Formula; Space group; Theory; Volume [Å3/atom]
Sr5Cr3F19; P1; r²SCAN+U; 14.2
BaMgSb2; I4/mmm; r²SCAN+rVV10; 32.0